Calculated properties

compound & symmetry & case & experimental value & method & remark & result \\
\hline
V$_2$MnRu & P4/mmm & - & - & SevenNet-l3i5 (machine-learned potential) & - & bulk modulus 304 GPa \\
ordered Cd$_{0.5}$Hg$_{0.5}$Te & P3m1 & - & - & HSE06 & - & theoretical band gap 0.36 eV \\
WMo3S5Se3 & Cm & +0.75% biaxial strain in the (100) plane & - & PBE+D3(BJ) & - & longest distance from S to its first shell of neighbours 2.421 Å; strain normal to the (100) plane -0.267 % \\
NaLiNb2O6 & R3 & - & - & PBEsol & without LO-TO splitting & highest zone-center phonon frequency 893 cm-1 \\
AuAlSe$_2$ & Pmn2$_1$ & +2.4% uniaxial strain along [100], other dimensions held & - & LDA & - & mean electron effective mass 0.28 m_e \\
4H-ZnS & P63mc & +1.6% biaxial strain in the (0001) plane, other dimensions held & unstrained ZnS (phase not stated): static permittivity = 8.4 & PBEsol & - & static dielectric constant 9.3 \\
CsPbSnCl$_5$ & Fmmm & - & - & MACE-MPA-0 (machine-learned potential) & - & shear modulus (Hill average) 5.38 GPa; Young's modulus (Hill average) 13.65 GPa; Poisson's ratio (Hill average) 0.268; longitudinal speed of sound in a polycrystal 2.074 km/s; transverse speed of sound in a polycrystal 1.167 km/s; elastic Debye temperature 120.0 K \\
PbCd$_5$S$_2$Se$_4$ & Cm & - & - & GLLB-SC & - & theoretical smallest direct gap 2.115 eV \\
rock-salt CsCl & Fm-3m & - & CsCl (CsCl type, Pm-3m): band gap = 8.3 eV (mostly low-temperature values) & GW (G0W0@PBE) & - & theoretical band gap 7.59 eV \\
CSi$_3$ & R3m & -2.4% biaxial strain in the (0001) plane & - & PBEsol & - & volume 13.9 Å³/atom \\
zinc-blende FeN & F-43m & - & - & LDA & - & density of states within about 0.2 eV of the Fermi level 0.659 states/eV per atom; mean Fermi velocity 3.668 10⁵ m/s \\
TaWC$_2$ & Pmm2 & +2% biaxial strain in the (001) plane & - & r2SCAN & - & lattice constant a 2.914 Å; lattice constant b 3.039 Å; lattice constant c 5.096 Å; density 14.31 g/cm³; mean distance to the nearest neighbour 2.237 Å; shortest distance from C to its first shell of neighbours 2.208 Å \\
ordered Hg$_{0.2}$Zn$_{0.8}$S & R3m & +1% uniaxial strain along [1-100] & - & MACE-MPA-0 (machine-learned potential) & - & energy relative to the unstrained cell 0.477 meV/atom; uniaxial stress, positive in tension 0.717 GPa \\
calcite-type CoCO$_3$ & - & +1.5% uniaxial strain along [0001] & - & PBE+U & - & theoretical smallest direct gap 3.303 eV \\
Se & C2/m & - & - & PBE+D3(BJ) & - & mean Fermi velocity 5.763 10⁵ m/s; energy relative to the P3221 structure 98.58 meV/atom \\
Sr$_2$HfSnO$_6$ & P4/mmm & at 5 GPa & - & r2SCAN & doubtful & hole mass (harmonic mean over directions) 1.318 m_e \\
Lu$_6$AuHg & Pm-3 & - & - & PET-MAD-S 1.6 (machine-learned potential) & - & formation energy -0.24 eV/atom \\
Hf2ZrTi2N5 & Imm2 & - & - & PBEsol & - & theoretical band gap 0.00 eV \\
PtOTe & P3m1 & - & - & LDA (VWN) & - & density of states within about 0.2 eV of the Fermi level 0.103 states/eV per atom \\
Cd$_2$HgSeTe$_2$ & P3m1 & -0.75% biaxial strain in the (0001) plane & - & PET-MAD-S 1.6 (machine-learned potential) & - & volume 33.0 Å³/atom \\
ScNbC$_2$ & R-3m & -3% biaxial strain in the (11-20) plane & - & PET-OMat-S (machine-learned potential) & - & energy relative to the unstrained cell 33.87 meV/atom; mean in-plane stress, positive in tension -15.90 GPa \\
Sn$_7$ZnO$_8$ & Cm & +1% uniaxial strain along [100] & - & rev-vdW-DF2 & - & theoretical smallest direct gap 0.564 eV \\
NbSi$_2$C$_3$ & Imm2 & - & - & SevenNet-l3i5 (machine-learned potential) & - & volume 11.6 Å³/atom \\
Al2TaPO8 & P2 & - & - & PET-OMAD-S (machine-learned potential) & without LO-TO splitting & highest zone-center phonon frequency 884 cm-1 \\